Calculated properties

sodium metatantalate in Pnma | DFT-r2SCAN | direction-averaged hole mass mh (harmonic mean) 2.081 mₑ
R8 elemental silicon, +2% biaxial strain in (0001), no Poisson relaxation | DFT-PBE | lowest optical-branch frequency at the BZ center (negative for an imaginary mode) 138.5 cm^-1